Calculated properties

| compound | system | method | remark | average inverse phonon lifetime due to defects at 2 THz [ns⁻¹] | average inverse phonon lifetime due to defects at 3 THz [ns⁻¹] | average inverse phonon lifetime due to defects at 4 THz [ns⁻¹] | average inverse phonon lifetime due to defects at 6 THz [ns⁻¹] | average inverse phonon lifetime due to defects at 8 THz [ns⁻¹] | average inverse phonon lifetime due to defects at 12 THz [ns⁻¹] |
|---|---|---|---|---|---|---|---|---|---|
| 3C-carborundum | substitutional Y on the Si site, defects of charge -1 at 1 × 10²⁰ cm⁻³, no scattering by free electrons or holes | PBEsol (partly with r2SCAN force constants) + T-matrix and Boltzmann transport | the same calculation in r2SCAN missed its lab check on dopants that give free carriers; the defect's scattering is probably a little low; from a small supercell, whose images affect the defect strongly | 1.4 | 24 | 670 | 97 | 110 | 70 |